| crystal | system | method | remark | apparent activation energy relative to the gas-phase reactant [eV] |
|---|---|---|---|---|
| the reaction Ru(hfac)2(CO)2* → Ru(CF3C(O)CC(CF3)O)(hfac)(CO)2* + H* on Ru(0001) precovered with 3.8 CO per nm² | 1.59 nm² cell, hfac: hexafluoroacetylacetonate | optB88-vdW//rev-vdW-DF2 | the same calculation in rev-vdW-DF2 missed its lab check on clean surfaces' barriers; the barrier may be too high, as the path starts above the reactants' lowest state; any barrier to entering the layer is left out | -1.92 |